Simulation summary

Ag2ZnSiO4 (Pc) / mBJ / calculated maximum gap around the Fermi energy 2.221 eV / calculated gap between the highest occupied and lowest unoccupied levels 2.221 eV
As2S5 (#15) / DD-r2SCANH / calculated maximum gap around the Fermi energy 2.447 eV / calculated gap between the highest occupied and lowest unoccupied levels 2.447 eV; vs observed: As2S5 (amorphous): optical gap 2.2 eV (optical absorption edge)
AgAuS2 (#14), neutral sulfur vacancy defect (site 1 of 2), 32-site supercell / r2SCAN+SOC / calculated maximum gap around the Fermi energy 0.351 eV / calculated gap between the highest occupied and lowest unoccupied levels 0.351 eV
Gd2Ge2O7 (P1), neutral Gd vacancy (site 1 of 4), 44-atom cell / HSE06 / calculated maximum gap around the Fermi energy 2.720 eV / calculated gap between the highest occupied and lowest unoccupied levels 0.244 eV / total spin magnetic moment of the cell 48 μ_B / highest spin magnetic moment among all atomic sites 6.942 μ_B
MgCdZn2O4 (I-4), N substituting for O, 1 in 16 / r²SCAN / calculated maximum gap around the Fermi energy 0.544 eV / calculated gap between the highest occupied and lowest unoccupied levels 0.544 eV
TaS4 (#15), selenium incorporated on the sulfur sublattice (site 4 of 4), site fraction 1/32 / r2SCAN+D3(BJ)-ATM / calculated maximum gap around the Fermi energy 0.698 eV / calculated gap between the highest occupied and lowest unoccupied levels 0.698 eV
Ba2SrB2O6 (#12), neutral lithium interstitial defect, 33-site supercell / RS-DDH / calculated maximum gap around the Fermi energy 4.279 eV / calculated gap between the highest occupied and lowest unoccupied levels 1.727 eV / total spin magnetic moment of the cell 1 μ_B / highest spin magnetic moment among all atomic sites 0.061 μ_B
Pb3SnO6 (R-3), In substituting for Pb (site 1 of 2), 8.33% In / r2SCAN+rVV10 (remark: doubtful: the moment doesn't fit the electron count, so bands are partly filled on this k-mesh) / calculated maximum gap around the Fermi energy 1.393 eV / calculated gap between the highest occupied and lowest unoccupied levels 0.000 eV